Crystal	Case	Theory	Remark	Energy barrier relative to the adsorbed reactants [eV]	ΔE_TS (vs. separated reactants) [eV]	Reverse barrier from the adsorbed products [eV]	Overall barrier height including desorption, max(E_j − E_i) over all states i and later states j [eV]
low-cristobalite SiO2(101) carrying 4.9 single (Q³) SiOH groups per 100 Å²	reaction O-H* + SiMe4 → O-SiMe3* + CH4 (first ligand exchange), slab area 1.63 nm² per cell	HSE06-D3(BJ)//r2SCAN+rVV10 with a CCSD(T) cluster correction	r2SCAN+rVV10 missed its lab check on barriers	2.01	1.55	3.43	2.01